{"compound": "Ba₄Ga₄SnSe₁₂", "space_group": "P4̄2₁c", "method": "r²SCAN+rVV10 and r²SCAN", "remark": "signs depend on the cell's orientation", "d14 [pC/N]": 2.1, "d36 [pC/N]": -7.8}
{"compound": "CdZn2Se3", "space_group": "Cc", "method": "r²SCAN+rVV10 and r²SCAN", "remark": "signs depend on the cell's orientation", "d31 [pC/N]": -1.2, "d32 [pC/N]": -0.9, "d33 [pC/N]": 2.3, "d35 [pC/N]": 0.3}
{"compound": "BaCu₂F₈", "space_group": "C2", "method": "r2SCAN", "remark": "signs depend on the cell's orientation", "d34 [pC/N]": 0.7, "d36 [pC/N]": -13.1}
{"compound": "CeB4O6(OH)2Cl", "space_group": "Cc", "method": "r²SCAN+U and HSE06", "remark": "signs depend on the cell's orientation", "d31 [pC/N]": -0.2, "d32 [pC/N]": -0.8, "d33 [pC/N]": 1.5, "d35 [pC/N]": -1.0}
{"compound": "SrCrIrO₆", "space_group": "P312", "method": "r²SCAN+U and HSE06", "remark": "signs depend on the cell's orientation", "d14 [pC/N]": -2.8, "d22 [pC/N]": 1.3}
{"compound": "wurtzite CuI", "space_group": "P6₃mc", "method": "r²SCAN+rVV10 and r²SCAN", "remark": "signs depend on the cell's orientation", "d15 [pC/N]": -3.5, "d31 [pC/N]": -1.4, "d33 [pC/N]": 2.2}
{"compound": "Cu2MgSiSe2S2", "space_group": "C2", "method": "r2SCAN", "remark": "signs depend on the cell's orientation", "d14 [pC/N]": 3.4, "d16 [pC/N]": -4.5, "d21 [pC/N]": -1.4, "d22 [pC/N]": -0.7, "d23 [pC/N]": 2.0, "d25 [pC/N]": 0.7}
{"compound": "InP₃O₉", "space_group": "Cc", "method": "r2SCAN", "remark": "signs depend on the cell's orientation", "d11 [pC/N]": 0.5, "d12 [pC/N]": 0.7, "d13 [pC/N]": 1.4, "d15 [pC/N]": 1.9, "d24 [pC/N]": -4.4, "d26 [pC/N]": -0.8}
{"compound": "Na₅Y₄Si₄O₁₆F", "space_group": "I4̄", "method": "r2SCAN", "remark": "signs depend on the cell's orientation", "d14 [pC/N]": -1.2, "d15 [pC/N]": -0.3, "d31 [pC/N]": -2.9, "d36 [pC/N]": -3.4}
{"compound": "CoV₅O₁₂", "space_group": "P1", "method": "r²SCAN+U and HSE06", "remark": "signs depend on the cell's orientation", "d31 [pC/N]": 0.7, "d32 [pC/N]": 0.9, "d33 [pC/N]": -3.2, "d34 [pC/N]": 1.5, "d35 [pC/N]": -0.6, "d36 [pC/N]": 0.5}
{"compound": "Se₂O₂F₂", "space_group": "C2", "method": "r²SCAN+rVV10 and r²SCAN", "remark": "signs depend on the cell's orientation", "d14 [pC/N]": -11.3, "d16 [pC/N]": 57.5, "d21 [pC/N]": 28.6, "d22 [pC/N]": 29.6, "d23 [pC/N]": -1.6, "d25 [pC/N]": -23.6}
{"compound": "Ba₂AuP", "space_group": "R3m", "method": "r²SCAN+rVV10 and r²SCAN", "remark": "signs depend on the cell's orientation", "d15 [pC/N]": -1.1, "d22 [pC/N]": -1.1, "d31 [pC/N]": 2.6, "d33 [pC/N]": -5.9}